Computed values

According to r2SCAN+SOC, Sr2Sb2Te [I4/mmm] (remark: doubtful) has a density of states N(E) averaged over approximately E_F ± 0.2 eV of 0.110 states/eV per atom.
According to GGA-PBEsol, the (100) surface of La5IrGa2 [Pbam] (15.8 Å film) has a density of states N(E) averaged over approximately E_F ± 0.2 eV of 1.134 states/eV per atom.
According to WC, a (111) surface slab of Sr2Rh (about 8 Å thick, with calcium in place of the outermost strontium) has a density of states N(E) averaged over approximately E_F ± 0.2 eV of 0.998 states/eV per atom.
At the rVV10 level, the (11-20) face of hexagonal CaMg6Y2 [P6/mmm] (13.5 Å thick) shows a density of states N(E) averaged over approximately E_F ± 0.2 eV of 1.121 states/eV per atom.
According to optPBE-vdW, the (010) face of orthorhombic TiCoNi2Al2 [Cmmm] (18.6 Å thick) has a density of states N(E) averaged over approximately E_F ± 0.2 eV of 0.501 states/eV per atom.
According to r²SCAN, the (010) face of monoclinic La2AgSi2 [C2/m] (6.6 Å thick) has a density of states N(E) averaged over approximately E_F ± 0.2 eV of 0.714 states/eV per atom.
According to GGA-PBEsol, the (101) face of tetragonal Zr4GaSi [P4/mcc] (8.3 Å thick) has a density of states N(E) averaged over approximately E_F ± 0.2 eV of 0.944 states/eV per atom.
At the r²SCAN level, Ru2IrO6 [P-3m1] shows a density of states N(E) averaged over approximately E_F ± 0.2 eV of 0.342 states/eV per atom.
According to GGA-PBEsol, the (110) face of orthorhombic Mg2Y3Au2AgIn [Amm2] (5.8 Å thick) has a density of states N(E) averaged over approximately E_F ± 0.2 eV of 0.873 states/eV per atom.
At the r2SCAN+SOC level, Nb8W [I4/mmm] shows a density of states N(E) averaged over approximately E_F ± 0.2 eV of 1.267 states/eV per atom.
At the HISS level, a (001) surface slab of Au4Cu2Zn3 (thickness t ≈ 12 Å (ordered-cell indices), Cd substitution at the outermost Au sites) shows a density of states N(E) averaged over approximately E_F ± 0.2 eV of 0.249 states/eV per atom.
At the AM05 level, the (010) face of monoclinic NbWAl6 [C2/m] (7.7 Å thick) shows a density of states N(E) averaged over approximately E_F ± 0.2 eV of 0.484 states/eV per atom.
At the MS-B86bl level, a (100) surface slab of Mg4PdAl (about 10 Å thick, with cadmium in place of the outermost magnesium) shows a density of states N(E) averaged over approximately E_F ± 0.2 eV of 0.413 states/eV per atom.
At the r²SCAN level, tetragonal LaNiGeN [P4/nmm] shows a density of states N(E) averaged over approximately E_F ± 0.2 eV of 0.482 states/eV per atom.
At the vdW-DF-C09 level, the (11-20) face of trigonal VWAl [P3m1] (6.5 Å thick) shows a density of states N(E) averaged over approximately E_F ± 0.2 eV of 0.981 states/eV per atom.
At the GGA-PBEsol level, SnSi8C [R3m] (remark: doubtful) shows a density of states N(E) averaged over approximately E_F ± 0.2 eV of 0.110 states/eV per atom.